First-principles data

compound, method, remark, rate per path of hopping in the easiest direction (25 °C) [s⁻¹], rate per path of hopping in the easiest direction (100 °C) [s⁻¹], rate per path of hopping in the easiest direction (250 °C) [s⁻¹]
a single Ru adatom on Cu(111) with Al in a quarter of its top layer, transition-state theory on PBEsol with r2SCAN+rVV10's prefactor, not checked against measurements; functionals disagree on its spin; the added element's arrangement is assumed, 6e+09, 1.9e+10, 7.3e+10